DFT results

formula  space group  system  functional  remark  result
OsAl (amorphous)  -  amorphized by a melt-quench cycle  PBEsol  a learned potential made the glass  typical distance from Al to the nearest atom of the same element 2.64 Å; typical Al-to-nearest-Os distance 2.51 Å; typical distance from Os to the nearest atom of the same element 2.59 Å
AlCu  C2/m  disorder due to antisite defects, long-range order parameter S = 0.00, with 1 fully ordered and 0 fully disordered  PBEsol  the lattice partly rebuilt itself on relaxing; a cell changed shape, which a film might not allow; not fully relaxed  typical dNN(Al–Al) 2.67 Å; typical separation of Al from its nearest Cu neighbour 2.46 Å; typical dNN(Cu–Cu) 2.48 Å
iridium  Fm-3m  aluminum atoms randomly occupying iridium lattice sites, defect-to-lattice-site ratio 12.0:100  PBEsol  -  typical dNN(Al–Al) 2.82 Å; typical separation of Al from its nearest Ir neighbour 2.66 Å; typical dNN(Ir–Ir) 2.68 Å
Al3Ni5  Cmmm  randomly located aluminum vacancy defects (V_Al), 17% of Al sites, equivalent to 6.2 per 100 total lattice sites  PBEsol  -  typical dNN(Al–Al) 2.75 Å; typical separation of Al from its nearest Ni neighbour 2.39 Å; typical dNN(Ni–Ni) 2.44 Å
Al3Ni2  P-3m1  nickel atoms randomly occupying aluminum lattice sites, 20% of Al sites, equivalent to 12.0 per 100 total lattice sites  PBEsol  -  typical dNN(Al–Al) 2.74 Å; typical separation of Al from its nearest Ni neighbour 2.37 Å; typical dNN(Ni–Ni) 2.40 Å
titanium aluminide  P4/mmm  randomly located aluminum vacancy defects (V_Al), 24% of Al sites, equivalent to 11.8 per 100 total lattice sites  PBEsol  the lattice partly rebuilt itself on relaxing; a cell changed shape, which a film might not allow  typical dNN(Al–Al) 2.69 Å; typical separation of Al from its nearest Ti neighbour 2.68 Å; typical dNN(Ti–Ti) 2.70 Å
LiAl  Fd-3m  randomly placed Li atoms on Al sites, 6.2 per 100 lattice sites, or 12% of the Al sites  PBEsol  -  typical dNN(Al–Al) 2.72 Å; typical separation of Al from its nearest Li neighbour 2.73 Å; typical dNN(Li–Li) 2.70 Å
AlAu  P2_1/m  disorder due to antisite defects, long-range order parameter S = 0.76, with 1 fully ordered and 0 fully disordered  PBEsol  the perfect host distorts too; a cell changed shape, which a film might not allow  typical dNN(Al–Al) 2.86 Å; typical separation of Al from its nearest Au neighbour 2.57 Å; typical dNN(Au–Au) 2.83 Å
AlY  Cmcm  yttrium atoms randomly occupying aluminum lattice sites, 12% of Al sites, equivalent to 6.2 per 100 total lattice sites  PBEsol  even the perfect host changes shape in PBEsol, so it may not keep this structure; a cell changed shape, which a film might not allow  typical dNN(Al–Al) 2.73 Å; typical separation of Al from its nearest Y neighbour 3.02 Å; typical dNN(Y–Y) 3.30 Å
W  Im-3m  randomly placed Al atoms on W sites, 3.0 per 100 lattice sites  PBEsol  -  typical dNN(Al–Al) 5.34 Å; typical separation of Al from its nearest W neighbour 2.74 Å; typical dNN(W–W) 2.70 Å
RuAl  Pm-3m  randomly placed Al vacancies, 2.8 per 100 lattice sites, or 6% of the Al sites  PBEsol  -  typical dNN(Al–Al) 2.92 Å; typical separation of Al from its nearest Ru neighbour 2.55 Å; typical dNN(Ru–Ru) 2.94 Å
AlIr  Pm-3m  disorder due to antisite defects, long-range order parameter S = 0.00, with 1 fully ordered and 0 fully disordered  PBEsol  the lattice partly rebuilt itself on relaxing; a cell changed shape, which a film might not allow  typical dNN(Al–Al) 2.66 Å; typical separation of Al from its nearest Ir neighbour 2.48 Å; typical dNN(Ir–Ir) 2.70 Å
TiN  Fm-3m  randomly placed Al atoms on Ti sites, 2.9 per 100 lattice sites, or 6% of the Ti sites  PBEsol  -  typical dNN(Al–Al) 4.45 Å; typical separation of Al from its nearest Ti neighbour 2.97 Å; typical separation of Al from its nearest N neighbour 2.03 Å; typical dNN(Ti–Ti) 2.95 Å; typical separation of Ti from its nearest N neighbour 2.09 Å; typical dNN(N–N) 2.96 Å
ditungsten nitride  I4_1/amd  aluminum atoms randomly occupying tungsten lattice sites, 18% of W sites, equivalent to 12.0 per 100 total lattice sites  PBEsol  -  typical dNN(Al–Al) 2.82 Å; typical separation of Al from its nearest N neighbour 1.99 Å; typical separation of Al from its nearest W neighbour 2.69 Å; typical dNN(N–N) 2.81 Å; typical separation of N from its nearest W neighbour 2.09 Å; typical dNN(W–W) 2.68 Å
AlPd  P2_13  palladium atoms randomly occupying aluminum lattice sites, 12% of Al sites, equivalent to 6.2 per 100 total lattice sites  PBEsol  -  typical dNN(Al–Al) 2.96 Å; typical separation of Al from its nearest Pd neighbour 2.52 Å; typical dNN(Pd–Pd) 2.73 Å
RhAl  Pm-3m  randomly placed Al vacancies, 11.8 per 100 lattice sites, or 24% of the Al sites  PBEsol  -  typical dNN(Al–Al) 2.86 Å; typical separation of Al from its nearest Rh neighbour 2.49 Å; typical dNN(Rh–Rh) 2.83 Å